Simulation summary

B4 C4 La1 (No. 187) was studied in PBEsol (remark: doubtful: the cell and its end members may not have kept one structure), where its mixing energy relative to LaC$_8$ and LaB$_8$ in the P6/mmm structure equals -322.6 meV atom⁻¹.